Simulation summary

Within r2SCAN, with faces that a learned potential relaxed and DFT didn't, CaNb4O11 (P6322) is found to have a formation energy of a 5 nm nanoparticle from MLIP-relaxed slabs (no DFT relaxation) of -2.913 eV per atom.

GdSc3S6 (P21/m) was studied in r2SCAN, with faces that a learned potential relaxed and DFT didn't, where its formation energy of a 5 nm nanoparticle from MLIP-relaxed slabs (no DFT relaxation) equals -2.074 eV per atom.

Within r2SCAN+rVV10, with faces that a learned potential relaxed and DFT didn't, CsAsSe6 (Pmn21) is found to have a formation energy of a 5 nm nanoparticle from MLIP-relaxed slabs (no DFT relaxation) of -0.270 eV per atom.

Within r2SCAN+rVV10, with faces that a learned potential relaxed and DFT didn't, Lu2SiO5 (P21/c) is found to have a formation energy of a 5 nm nanoparticle from MLIP-relaxed slabs (no DFT relaxation) of -3.545 eV per atom.

Within r2SCAN, with faces that a learned potential relaxed and DFT didn't, Cs2K2ZnIn2As4 (Pccm) is found to have a formation energy of a 5 nm nanoparticle from MLIP-relaxed slabs (no DFT relaxation) of -0.505 eV per atom.

Ba5Bi3 (P63/mcm) (face: (0 0 1)) was studied in r2SCAN+rVV10, with faces that a learned potential relaxed and DFT didn't, where its formation energy of a 5 nm nanoparticle from MLIP-relaxed slabs (no DFT relaxation) equals -0.971 eV per atom.

Na3AsTe3 (P213) was studied in r2SCAN+rVV10, with faces that a learned potential relaxed and DFT didn't, where its formation energy of a 5 nm nanoparticle from MLIP-relaxed slabs (no DFT relaxation) equals -0.644 eV per atom.

ScHf2Tl2N2 (P-3m1) was studied in r2SCAN, with faces that a learned potential relaxed and DFT didn't, where its formation energy of a 5 nm nanoparticle from MLIP-relaxed slabs (no DFT relaxation) equals -0.964 eV per atom.